[GGA-PBEsol] BaPbTi2O6 (P4/mmm): atomic volume = 12.3 Å^3/atom
[MACE-MPA-0 (machine-learned potential)] GeSi₇ (C2/m), -1.5% (010) biaxial strain: energy relative to the unstrained structure = 5.147 meV/atom, mean in-plane stress (negative in compression) = -2.719 GPa